First-principles data

SevenNet-0 (machine-learned potential) run on fcc Cu, (001) plane strained biaxially by -1.5% finished: energy relative to the unstrained cell = 2.190 meV/atom, mean in-plane stress, positive in tension = -2.070 GPa
optB88-vdW run on AlBN2 (space group R3m), +1.6% biaxial strain in the (0001) plane, other dimensions held finished: energy relative to the unstrained cell = 7.395 meV/atom, mean in-plane stress, positive in tension = 8.594 GPa
RPBE run on ordered AlP0.5As0.5 (space group P-4m2, no. 115), +4.5% (001) biaxial strain, out-of-plane dimension fixed finished: energy relative to the unstrained cell = 41.91 meV/atom, mean in-plane stress, positive in tension = 6.032 GPa
DFT (PBEsol) run on O1 Zn1 (space group F-43m, no. 216), (001) plane strained biaxially by +1.2% finished: energy relative to the unstrained cell = 0.950 meV/atom, mean in-plane stress, positive in tension = 1.121 GPa